Calculated properties

Task: estimate the DFT (PBEsol) result for monoclinic Ca4P2ClBr (P2/m, no. 10) (cell parameters taken from Sr4P2ClBr).
Answer: computed energy band gap 1.79 eV

Q: What does HSE06 hybrid DFT give for V4Mo (R-3m) (at 12 GPa)?
A: The computed energy band gap is 0.00 eV.

Task: estimate the HSE06 hybrid DFT result for tetragonal intermetallic Nb3Mo2Pd (P4/mmm, no. 123).
Answer: computed energy band gap 0.00 eV

Task: estimate the r2SCAN+rVV10 result for trigonal W2Se3Te (P3m1, no. 156) (under biaxial strain of -3% in the (0001) plane).
Answer: strain along the (0001) plane normal 1.437 %

Task: estimate the DFT (PBEsol) result for cubic Sr2LaFeO6 (strontium lanthanum iron oxide) (Fm-3m, no. 225) (cell parameters taken from Ba2LaFeO6) (remark: without LO-TO splitting).
Answer: top zone-centre optical mode 717 cm⁻¹

Task: estimate the DFT (PBEsol) result for rhombohedral Ga5Al2As4Sb3 (R3m, no. 160) (under biaxial strain of -1.5% in the (10-10) plane).
Answer: mean atomic volume 24.8 Å³ per atom

Q: What does DFT-LDA give for cubic intermetallic YAg4In (F-43m, no. 216) (remark: doubtful: the average over energy may be far from the value at the Fermi level itself, and can even change the other way)?
A: The electronic DOS in a window of about ±0.2 eV centered on the Fermi energy is 0.141 states/eV per atom.

Q: What does HSE06 hybrid DFT give for tetragonal Ca2H2BrI (P4mm, no. 99)?
A: The bulk modulus K is 12 GPa.

Task: estimate the DFT (PBEsol) result for tetragonal Al4NAs2Sb (I-4, no. 82) (remark: without LO-TO splitting).
Answer: top zone-centre optical mode 555 cm⁻¹

Q: What does DFT (PBEsol) give for tetragonal ZnAg2TiS4 (zinc silver titanium sulfide) (I-4, no. 82)?
A: The average electron effective mass is 0.78 m_e.

Task: estimate the DFT (PBEsol) result for rhombohedral MgZnSe2 (magnesium zinc selenide) (R3m, no. 160) (under biaxial strain of -3% in the (0001) plane).
Answer: computed energy band gap 1.60 eV

Q: What does revTPSS give for rhombohedral intermetallic La2Rh3Pt (R-3m, no. 166)?
A: The computed energy band gap is 0.00 eV.